DFT results

NbHf$_{2}$SiC$_{4}$ (P3m1) / r²SCAN / cell volume per atom 14 Å^3/atom
Cs$_{2}$LiYI$_{6}$ (Fm$\bar{3}$m), +1% [110] uniaxial strain / r²SCAN / cell volume per atom 43 Å^3/atom
NaCdBr$_{3}$ (R$\bar{3}$) / MACE-MPA-0 (machine-learned potential) / cell volume per atom 31 Å^3/atom
Ti$_{6}$Sc$_{2}$N (P$\bar{3}$m1) / HSE03 / cell volume per atom 17 Å^3/atom
Mg4Rh2PtAu (R-3m), +0.5% biaxial strain in the (0001) plane / PET-OMAD-S (machine-learned potential) / cell volume per atom 15 Å^3/atom
TaMnSe$_{5}$ (P2$_{1}$/m), +0.75% [010] uniaxial strain / rVV10 (remark: not the ground state) / cell volume per atom 23 Å^3/atom
MgTl2CdF6 (P4/mmm), at 3 GPa / GGA-PBEsol / cell volume per atom 15 Å^3/atom
Ti$_{3}$MoPd$_{2}$ (P$\bar{3}$m1), at 8 GPa / GGA-PBEsol / cell volume per atom 15 Å^3/atom
Y$_{2}$SbTe (R$\bar{3}$m) / r²SCAN / cell volume per atom 30 Å^3/atom
Al$_{2}$V$_{3}$Mo$_{2}$ (R$\bar{3}$m) / r²SCAN / cell volume per atom 14 Å^3/atom
TiSb3P (Pm), +1% uniaxial strain along [010] / GGA-PBEsol / cell volume per atom 23 Å^3/atom
In5HfN6 (C2/m) / PET-OMat-S (machine-learned potential) / cell volume per atom 13 Å^3/atom
MnPt$_{7}$ (R$\bar{3}$m) / GGA-PBEsol / cell volume per atom 15 Å^3/atom
WMo$_{3}$Se$_{8}$ (P$\bar{6}$m2), (0001)-plane biaxial strain: -2% / HSE06+D3 / cell volume per atom 19 Å^3/atom
Ca$_{4}$Zr$_{4}$O$_{11}$ (Amm2) / r²SCAN / cell volume per atom 14 Å^3/atom
Ba$_{3}$ScO (Pm$\bar{3}$m) / GGA-PBEsol / cell volume per atom 33 Å^3/atom